Calculated properties

DFT-PBEsol gives atomic fluorine adsorbed on the (111) surface of Rh [Fm-3m, #225] (unreconstructed, with the B step (close-packed, with a triangular microfacet), on the vicinal (332) surface with terraces 12.3 Å wide, one F per 8.0 Å of step, with F in the terrace's middle, in an fcc hollow, bonded to 3 Rh of the terrace) a height h above the ideal (unrelaxed) terrace of 1.53 Å and a nearest F–Rh separation of 2.21 Å.
r²SCAN on r²SCAN+rVV10 geometries predicts that 2H-MoSe2:I (P63/mmc, 6.25% Se-site substitution, [I] = 2.0×10²¹ cm⁻³) (bulk layered crystal, periodic array of neutral dopants, at the undoped r2SCAN+rVV10 lattice, no spin-orbit coupling) (remark: not checked against measurements) has an energy of the conduction valley at 0.25 along K→H above the CBM, undoped host of 0.179 eV, a Δ(E_valley − E_CBM) on doping for the conduction valley at fraction 0.25 from K toward H of 0.238 eV, a valence-band maximum minus the K valence-valley energy, undoped host of 0.323 eV and a doping-induced change in the depth of the K valence valley below the VBM of -0.016 eV.
harmonic transition-state theory on rev-vdW-DF2 gives the reaction Ru(C2H5)Cp(CO)2* + O* → Ru(C2H5)(CO)2* + cyclo[CH(O)CHCHCHCH]* on Ru(10-11) (remark: this method missed its lab check on barriers; the saddle is only one stage's, and another may be higher; the barrier may be far too high, as the path may not begin at the reactant's lowest pose; DFT didn't follow the whole path) a log10 of the forward reaction rate per site in s⁻¹ at unit coverages and 200 °C of -1.7, a log10 of the forward reaction rate per site in s⁻¹ at unit coverages and 300 °C of 0.8, a log10 of the forward reaction rate per site in s⁻¹ at unit coverages and 400 °C of 2.6 and a base-10 logarithm of the per-site reverse rate constant in s⁻¹ at 300 °C and unit coverages of -1.4.
DD-r²SCAN + one-dimensional multiphonon theory with HSE06 coupling gives the complex formed by a Si substitutional on Hf and a W substitutional on Hf in monoclinic HfO2 [P21/c, #14] (net spin 1 μB at charge +3 and 0 μB at charge +2) (remark: the same atoms are lower as another defect; the host also self-traps holes; from an extrapolated curve; the repulsion is overstated; such values missed their lab check badly, and real capture can be far faster) a hole capture cross-section σp at room temperature via direct multiphonon emission, defect charge q = +2 before capture of 3.1e-21 cm².
r²SCAN+rVV10 predicts that the band of the O-H stretch of hydrogen-bonded OH bonded to Hf (one mode per cell) at the reacting site after the step O-H* + O-Hf(OH)3* → (O)2Hf(OH)2* + H2O (earlier: HfCl4 binds at O-H and loses Cl as HCl, then H2O replaces the grafted group's Cl with OH, releasing HCl (three times)) on hydroxylated α-Al2O3(0001), with 15.3 bridging OH per nm² (1.4 nm² cell) (remark: such values missed their lab check in r2SCAN+rVV10; the product may have lower forms; rough for a hydrogen-bonded group) has a Morse-estimated fundamental ν01 of 3540 cm⁻¹.
RPBE predicts that Ru at the Σ9 (111)/(-1-15)[1-10] asymmetric tilt grain boundary in fcc Cu (1.0 solute atoms per nm²) (remark: the same calculation in r2SCAN missed its lab check; a lower structure may exist) has a segregation energy at the most favorable segregation site, referenced to the lowest-energy bulk Cu site (negative means segregation is favorable) of -0.07 eV.
r²SCAN with a full core hole gives an O atom (of a hydroxyl; neighbours Ga at 1.96 Å (which has 5 O), Zn at 2.00 Å (4 O); H at 0.976 Å; 0.98 Å from the defect) at interstitial H (charge +1; as a hydroxyl; nearest metals Ga at 2.4 Å, Zn at 2.6 Å, Zn at 2.6 Å, Ga at 2.8 Å and Zn at 3.1 Å) in amorphous 1:3:6 indium-gallium-zinc oxide (1 eV broadening, energy scale calibrated to ZnO's measured peak) (remark: such values missed their lab check; a learned potential made the glass) a X-ray absorption onset E_onset at the O K edge (0.25 Mb criterion) of 533.57 eV, an absorption-weighted mean photon energy ⟨E⟩ at the O K edge from 528 to 548 eV of 539.46 eV, an O K-edge XAS peak position (1st of 3 peaks) of 535.8 eV, an E_peak (O K-edge XAS, 2nd of 3 peaks) of 538.6 eV and a position of the 3rd of 3 oxygen K-edge X-ray absorption peaks of 542.1 eV.
HISS gives O interstitial in an amorphous Ga-Zn mixed oxide (Ga:Zn = 5:1 by moles of metal) (mean over sites) (remark: a learned potential made the glass; not checked against measurements; it may sooner change its charge at most sites; a lower hop is often missed) a lowest single-hop barrier (charge 0, the O-O bond passes to another pair of O) of 1.74 eV.